Simulation summary

Crystal  Symmetry  System  Theory  Remark  Result
IrAgCu3  Cm  +2.4% biaxial strain in the (001) plane  DFT (r2SCAN)  -  length of lattice vector a 4.753 Å; b 2.745 Å; lattice parameter c 10.63 Å; density 11.88 g/cm³; mean NN distance 2.584 Å; smallest first-neighbour distance of silver 2.715 Å
Ti3Al2  R-3m  -  DFT (r2SCAN)  without LO-TO splitting  highest-frequency Γ mode without LO–TO splitting 340 cm-1